ordered In₀.₂₅Al₀.₇₅As (P4̄3m), Moᵢ, alloy with an ordered atomic arrangement by hybrid DFT (HSE06) (remark: a lower state may be missing; this method missed its lab check on levels) => zero-phonon line for hole capture in charge state 0 1.08 eV, structural relaxation energy after a defect of charge 0 captures a hole 0.17 eV, mean phonon energy of the q → q + 1 hole-capture transition with q = 0 34 meV, lower-bound Huang-Rhys factor for capture of a hole by the defect with charge 0 5.0, classical barrier for nonradiative hole capture in charge state 0 1.20 eV, luminescence band maximum for radiative capture of a hole by the defect with charge 0 0.91 eV
B-Ta₂O₅, Pd_Ta by r²SCAN with HSE06 band edges => zero-phonon line for hole capture in charge state -2 2.71 eV, structural relaxation energy after a defect of charge -2 captures a hole 0.94 eV, mean phonon energy of the q → q + 1 hole-capture transition with q = -2 73 meV, lower-bound Huang-Rhys factor for capture of a hole by the defect with charge -2 12.8, classical barrier for nonradiative hole capture in charge state -2 0.84 eV, FWHM at 300 K of the luminescence from hole capture by a centre of charge -2 0.65 eV
ordered Ga₀.₈₇₅Al₀.₁₂₅As (F4̄3m), Wᵢ, alloy with an ordered atomic arrangement by DD-RSH-CAM (remark: a lower state may be missing; this method missed its lab check on levels) => zero-phonon line for hole capture in charge state 0 0.94 eV, structural relaxation energy after a defect of charge 0 captures a hole 0.16 eV, mean phonon energy of the q → q + 1 hole-capture transition with q = 0 22 meV, lower-bound Huang-Rhys factor for capture of a hole by the defect with charge 0 7.3, classical barrier for nonradiative hole capture in charge state 0 0.91 eV, luminescence band maximum for radiative capture of a hole by the defect with charge 0 0.77 eV
LiNbO3-type LiTaO₃, Ce_Li by r²SCAN with HSE06 band edges (remark: not checked against measurements) => zero-phonon line for hole capture in charge state +2 3.12 eV, structural relaxation energy after a defect of charge +2 captures a hole 0.85 eV, mean phonon energy of the q → q + 1 hole-capture transition with q = +2 68 meV, lower-bound Huang-Rhys factor for capture of a hole by the defect with charge +2 12.5, classical barrier for nonradiative hole capture in charge state +2 1.52 eV, FWHM at 300 K of the luminescence from hole capture by a centre of charge +2 0.61 eV
zinc-blende ZnS (F4̄3m), W_Zn by hybrid DFT (HSE06) => no-phonon line energy for electron trapping by the defect in charge state +2 1.86 eV, lattice relaxation energy for electron capture by the +2 charge state 0.28 eV, average phonon energy for electron capture in charge state +2 31 meV, lower-bound Huang-Rhys factor for capture of an electron by the defect with charge +2 9.2, classical electron capture barrier ΔE_b (initial charge +2) 2.23 eV, photoluminescence peak energy for radiative recombination of a conduction-band electron with the defect in charge state +2 1.58 eV
ordered Ga₀.₅Al₀.₅Sb (P4̄m2), Feᵢ, alloy with an ordered atomic arrangement by r²SCAN+rVV10 with HSE06 band edges (remark: a lower state may be missing) => zero-phonon line for hole capture in charge state 0 0.81 eV, structural relaxation energy after a defect of charge 0 captures a hole 0.17 eV, mean phonon energy of the q → q + 1 hole-capture transition with q = 0 24 meV, lower-bound Huang-Rhys factor for capture of a hole by the defect with charge 0 7.2, classical barrier for nonradiative hole capture in charge state 0 0.60 eV, FWHM at 300 K of the luminescence from hole capture by a centre of charge 0 0.23 eV
wurtzite BeO (P6₃mc), Feᵢ by DD-RSH-CAM (remark: a lower state may be missing; the guest may have taken a host atom's site; this method missed its lab check on levels) => zero-phonon line for hole capture in charge state +1 6.47 eV, structural relaxation energy after a defect of charge +1 captures a hole 1.37 eV, mean phonon energy of the q → q + 1 hole-capture transition with q = +1 107 meV, lower-bound Huang-Rhys factor for capture of a hole by the defect with charge +1 12.8, classical barrier for nonradiative hole capture in charge state +1 4.73 eV, luminescence band maximum for radiative capture of a hole by the defect with charge +1 5.10 eV
tetragonal HfO₂, Co_Hf by r²SCAN with HSE06 band edges (remark: this method missed its lab check on levels) => no-phonon line energy for electron trapping by the defect in charge state -1 4.02 eV, lattice relaxation energy for electron capture by the -1 charge state 1.11 eV, average phonon energy for electron capture in charge state -1 58 meV, lower-bound Huang-Rhys factor for capture of an electron by the defect with charge -1 19.2, classical electron capture barrier ΔE_b (initial charge -1) 1.89 eV, PL FWHM (300 K, electron capture, initial charge -1) 0.67 eV
ordered In₀.₅Al₀.₅P (P4̄m2), Bᵢ by hybrid DFT (HSE06) (remark: a lower state may be missing; a charge may not be stable; this method missed its lab check on levels) => zero-phonon line for hole capture in charge state 0 1.49 eV, structural relaxation energy after a defect of charge 0 captures a hole 0.33 eV, mean phonon energy of the q → q + 1 hole-capture transition with q = 0 39 meV, lower-bound Huang-Rhys factor for capture of a hole by the defect with charge 0 8.4, classical barrier for nonradiative hole capture in charge state 0 1.02 eV, luminescence band maximum for radiative capture of a hole by the defect with charge 0 1.16 eV
zinc-blende AlP, Cu_Al by r²SCAN with HSE06 band edges + a polaron self-interaction correction (remark: this method missed its lab check on levels) => no-phonon line energy for electron trapping by the defect in charge state -1 0.64 eV, lattice relaxation energy for electron capture by the -1 charge state 0.17 eV, average phonon energy for electron capture in charge state -1 44 meV, lower-bound Huang-Rhys factor for capture of an electron by the defect with charge -1 3.8, classical electron capture barrier ΔE_b (initial charge -1) 0.34 eV, PL FWHM (300 K, electron capture, initial charge -1) 0.24 eV
ordered Mg₀.₅Zn₀.₅O (Pmc2₁), N_O, chemically ordered alloy, host site 2a with 2 Mg/2 Zn coordination, d_avg = 1.98 Å by hybrid DFT (HSE06) (remark: not checked against measurements) => zero-phonon line for hole capture in charge state -1 2.35 eV, structural relaxation energy after a defect of charge -1 captures a hole 0.85 eV, mean phonon energy of the q → q + 1 hole-capture transition with q = -1 60 meV, lower-bound Huang-Rhys factor for capture of a hole by the defect with charge -1 14.1, classical barrier for nonradiative hole capture in charge state -1 0.67 eV, luminescence band maximum for radiative capture of a hole by the defect with charge -1 1.51 eV
ordered GeSe₀.₂₅S₀.₇₅ (P1̄), Ir_Ge, ordered alloy, host site 2i (neighbors: 2 × S, 1 × Se, ⟨d⟩ = 2.48 Å) by DD-RSH-CAM (remark: a charge may not be stable) => zero-phonon line for hole capture in charge state -1 0.81 eV, structural relaxation energy after a defect of charge -1 captures a hole 0.31 eV, mean phonon energy of the q → q + 1 hole-capture transition with q = -1 20 meV, lower-bound Huang-Rhys factor for capture of a hole by the defect with charge -1 15.5, classical barrier for nonradiative hole capture in charge state -1 0.20 eV, luminescence band maximum for radiative capture of a hole by the defect with charge -1 0.50 eV